DFT results

The etch step (*Si)2GeF2 + HF(g) → (*Si)GeF3 + *SiH (HF breaking the Ge-Si back bond; once the site has reacted with 1 F2; Ge in place of the reacting Si atom) on Si(100)-(2×1), with one F on each dimer atom (1.18 nm² cell) was studied in ωB97M-V//r²SCAN+rVV10 (remark: not checked against measurements), where its adsorption energy before reaction (negative if bound) equals -0.38 eV and its reaction energy (from the separated reactants to the product) equals -0.30 eV. The reaction O-SiMe3* + AlMe3 → O-AlMe2* + SiMe4 (inhibitor's displacement; following O-H* + SiMe3(NMe2) → O-SiMe3* + HNMe2; the grafted Si is bonded to one O of the surface) on α-cristobalite SiO₂(101) with 4.9 single Si-OH groups per nm² (1.63 nm² cell) was studied in HSE06-D3(BJ)//r²SCAN+rVV10 (remark: not checked against measurements), where its adsorption energy before reaction (negative if bound) equals -1.23 eV, its reaction energy (from the separated reactants to the separated products) equals -0.87 eV, its reaction energy (from the separated reactants to the separated products, at the best site found) equals -1.02 eV, its reaction energy (from the separated reactants to the adsorbed products, before desorption) equals -1.36 eV and its desorption energy of the gaseous product equals 0.49 eV.